{"compound": "CuAuZn2", "space_group": "I-4m2", "method": "r2SCAN", "quadrupole coupling size (Au) [MHz]": 187, "highest NQR line (Au) [MHz]": 93.3}
{"compound": "AuSn2Te", "space_group": "R-3m", "method": "r2SCAN+rVV10", "field gradient Vzz (Au) [×10²¹ V/m²]": 1.99, "field gradient's asymmetry (Au)": 0.00, "quadrupole coupling size (Au) [MHz]": 26.3, "highest NQR line (Au) [MHz]": 13.1}
{"compound": "Ga2Ni9Ti", "space_group": "#123", "method": "r2SCAN with spin–orbit coupling", "orbital moments (spins along c, Ti) [μB]": -0.002, "orbital moments (spins along a, Ti) [μB]": -0.002}
{"compound": "As2Ge4Te7", "space_group": "#166", "system": "p-type carriers", "method": "r2SCAN with spin–orbit coupling", "remark": "The undoped crystal's own electrons and holes change the coefficient by 10 μV/K or more up to 10¹⁸ per cm³ at 300 K, up to 10¹⁹ at 600 K and up to 10²⁰ at 900 K, and the second set's often at heavier doping and lower temperature too. Those values hang on the gap, and on giving electrons and holes the same relaxation time. r2SCAN can close a real gap", "Seebeck coefficient at 300 K (doping 1e+18 per cm³) [μV/K]": 77, "Seebeck coefficient at 300 K (doping 1e+20 per cm³) [μV/K]": 112}
{"compound": "CuS2Y", "space_group": "#62", "method": "GW (G₀W₀@r2SCAN)", "computed least direct gap [eV]": 2.92, "computed band gap with spin-orbit coupling [eV]": 2.89, "computed least direct gap with spin-orbit coupling [eV]": 2.92}
{"compound": "WMnRhIr", "space_group": "Pmmm", "method": "r2SCAN", "field gradient Vzz (Ir) [×10²¹ V/m²]": 5.05, "field gradient's asymmetry (Ir)": 0.70, "quadrupole coupling size (Ir) [MHz]": 99.7, "highest NQR line (Ir) [MHz]": 53.8}
{"compound": "orthorhombic P2Si", "space_group": "#55", "method": "r2SCAN with spin–orbit coupling", "undoped conductivity over relaxation time (600 K) [×10¹⁸ per Ω m s]": 1.5e-05}
{"compound": "NbFeNiGa", "space_group": "I-4m2", "method": "r2SCAN with spin–orbit coupling", "orbital moments (spins along a, Fe) [μB]": 0.033}
{"compound": "CoNb6Ru", "space_group": "#200", "method": "r2SCAN with spin–orbit coupling", "magnetic anisotropy constant [MJ/m³]": 0.077, "magnetic anisotropy energy [meV per magnetic atom]": 0.064}
{"compound": "Al3Pt4Zn", "space_group": "#139", "method": "r2SCAN", "field gradient Vzz (Pt) [×10²¹ V/m²]": 9.34, "field gradient's asymmetry (Pt)": 0.08}
{"compound": "ordered Mg0.75Hg0.25Te", "space_group": "#215", "method": "r2SCAN+rVV10", "mean linear thermal expansion (200 K) [ppm/K]": 3.9, "mean linear thermal expansion (300 K) [ppm/K]": 4.7, "mean linear thermal expansion (400 K) [ppm/K]": 5.1, "mean linear thermal expansion (500 K) [ppm/K]": 5.2, "mean linear thermal expansion (700 K) [ppm/K]": 5.4, "mean linear thermal expansion (1000 K) [ppm/K]": 5.4}
{"compound": "Ba8IrAg2Au", "space_group": "P2/m", "system": "193Ir Mössbauer spectrum", "method": "r2SCAN", "quadrupole splitting (Ir) [mm/s]": -0.48, "field gradient Vzz (Ir) [×10²¹ V/m²]": -3.10, "field gradient's asymmetry (Ir)": 0.02}
{"compound": "YPt2Cu2", "space_group": "I4/mmm", "method": "r2SCAN", "field gradient Vzz (Pt) [×10²¹ V/m²]": -26.4, "field gradient's asymmetry (Pt)": 0.00}
{"compound": "Co3Fe", "space_group": "#71", "method": "r2SCAN with spin–orbit coupling", "orbital moments (spins along a, Fe) [μB]": 0.054, "orbital moments (spins along b, Fe) [μB]": 0.053}
{"compound": "Sc2AuZn", "space_group": "P4/mmm", "method": "r2SCAN", "quadrupole coupling size (Au) [MHz]": 171, "highest NQR line (Au) [MHz]": 85.3}
{"compound": "Mg4TiIn5", "space_group": "P4/mmm", "method": "r2SCAN with spin–orbit coupling", "magnetic anisotropy constant [MJ/m³]": 0.056, "magnetic anisotropy energy [meV per magnetic atom]": 0.076}
{"compound": "AuCHf3N", "space_group": "#164", "system": "Au-197 Moessbauer spectrometry", "method": "r2SCAN", "quadrupole splitting (Au) [mm/s]": -5.30, "field gradient Vzz (Au) [×10²¹ V/m²]": -50.0, "field gradient's asymmetry (Au)": 0.00}
{"compound": "ScInO3", "space_group": "R-3", "system": "interstitial Sc, in the growth that favours it most", "method": "r2SCAN with HSE06 band edges", "remark": "further charges may be stable", "formation energy with Fermi level at valence band top (charge +1) [eV]": 1.95}
{"compound": "As4IrLa2Ni3", "space_group": "#115", "method": "r2SCAN", "field gradient Vzz (Ir) [×10²¹ V/m²]": -13.1, "field gradient's asymmetry (Ir)": 0.00}
{"compound": "CrV", "space_group": "#74", "method": "r2SCAN", "remark": "The state that began with all its spins parallel has lost its moments, and lies 9.5 meV per spin above this order in r2SCAN, which is far less than parallel spins do in the model. So its spins don't follow the model, and none of these values can be relied on", "fastest magnon speed [km/s]": 91}
{"compound": "Au3Bi4Ce3", "space_group": "#220", "system": "temp. 600 K", "method": "r2SCAN+rVV10", "frequency below which heat is carried (50%) [cm-1]": 22, "frequency below which heat is carried (90%) [cm-1]": 45}
{"compound": "Li2O13Ti6", "space_group": "#12", "system": "Cl substitutional on O (Cl(O)), Wyckoff position 4i (0.16, 0, 0.9), at the chemical potential limit that most favours the defect", "method": "r2SCAN with HSE06 band edges", "remark": "further charges may be stable", "formation energy with Fermi level in mid gap [eV]": 0.21}
{"compound": "B12U", "space_group": "#225", "method": "r2SCAN", "lowest plasmon [eV]": 20.77}
{"compound": "Ba2InO6Ta", "space_group": "#225", "system": "missing In atom (v(In))", "method": "r2SCAN with HSE06 band edges", "transition level above valence band (+3/+2) [eV]": 0.56, "transition level below conduction band (+3/+2) [eV]": 5.32, "transition level above valence band (+1/0) [eV]": 1.14, "transition level below conduction band (+1/0) [eV]": 4.74}
{"compound": "Ag2O3Si", "space_group": "#19", "system": "missing O atom (v(O)), Wyckoff position 4a at (0.1, 0.94, 0.96), chemical potentials set by the host's decomposition phases", "method": "r2SCAN with HSE06 band edges", "remark": "further charges may be stable", "formation energy with Fermi level at valence band top (charge +2) [eV]": 1.24, "formation energy with Fermi level at valence band top (charge +1) [eV]": 2.87}
{"compound": "L12 Co3Ti", "system": "Ti 2p core-level photoemission, reference: titanium, in space group 194", "method": "r2SCAN", "binding energy shift [eV]": 0.29, "screening part of the shift [eV]": 0.40}
{"compound": "ZrP2S6", "space_group": "Fdd2", "method": "r2SCAN+rVV10 and r2SCAN", "hole polaron mass [m_e]": 2.9}
{"compound": "PrIrGe2", "space_group": "Immm", "system": "193Ir Mössbauer spectrum", "method": "r2SCAN", "quadrupole splitting (Ir) [mm/s]": -2.77, "field gradient Vzz (Ir) [×10²¹ V/m²]": -16.0, "field gradient's asymmetry (Ir)": 0.87}
{"compound": "AgO4VZn", "space_group": "#82", "system": "vanadium-on-Zn antisite defect, chemical potential limit: equilibrium with host decomposition phases", "method": "r2SCAN with HSE06 band edges", "remark": "further charges may be stable", "formation energy with Fermi level at valence band top (charge +3) [eV]": -1.50, "formation energy with Fermi level at valence band top (charge +2) [eV]": -0.68}
{"compound": "AsCoFe", "space_group": "#189", "method": "r2SCAN with spin–orbit coupling", "magnetic anisotropy constant [MJ/m³]": -0.063, "magnetic anisotropy energy [meV per magnetic atom]": -0.015}
{"compound": "Mg5Au3Sn", "space_group": "P63/mcm", "system": "197Au Mössbauer spectrum", "method": "r2SCAN", "quadrupole splitting (Au) [mm/s]": -1.24, "field gradient Vzz (Au) [×10²¹ V/m²]": -11.5, "field gradient's asymmetry (Au)": 0.33}
{"compound": "CuPS3", "space_group": "#136", "method": "r2SCAN with spin–orbit coupling", "remark": "The undoped crystal's own electrons and holes change the coefficient by 10 μV/K or more up to 10¹⁸ per cm³ at 900 K, and the second set's often at heavier doping and lower temperature too. Those values hang on the gap, and on giving electrons and holes the same relaxation time. r2SCAN usually makes a gap too narrow", "undoped Seebeck coefficient (a, 600 K) [μV/K]": 299, "undoped Seebeck coefficient (c, 900 K) [μV/K]": -154}